Simulation summary

We ran r²SCAN+rVV10 on La₃MgO in Pm3̄m and found that its shear modulus of elasticity is 35 GPa and its modulus of elasticity is 89 GPa.
We ran r2SCAN meta-GGA on the BaGa₂O₃S(100) surface in Imm2 and found that its surface energy per unit area is 0.92 J m⁻².
We ran r²SCAN+DMFT at 600 K with no U on the anions on In3CrO6 in Ia-3 (double counting: following, bands: r2scan, kelvin: 600, wavelength: 633) and found that its reflectivity at 633 nm (DMFT) is 16 %, its DMFT absorption coefficient at 633 nm is 0.4 per μm, its DMFT absorption onset (α = 5 μm⁻¹) in the insulating state is 2.9 eV and its solar-weighted absorptance of the 200-nm-thick insulator film from dynamical mean-field theory is 15 %.
When Zr8O2N3 in R-3m is calculated with r2SCAN meta-GGA, the ΔE_f is -1.74 eV per atom.
We ran r²SCAN+rVV10 on Ag₂HgS₄Sn in I4̄2m and found that its upshift of the highest-wavenumber Raman line at 1% compressive linear strain is 13.3 1/cm.
When the Ba₃InZn(100) surface in Pmc2₁ is calculated with r2SCAN meta-GGA, the surface energy per unit area is 0.45 J m⁻².
We ran r2SCAN meta-GGA on GeNbSc in I4/mmm (remark: the magnetic order is undecided) and found that its magnetic moment is 0.00 μ_B/atom.
When Fe₂Mo₃NaO₁₂ in P1̄ is calculated with r²SCAN+U, the ΔE_f is -1.92 eV per atom.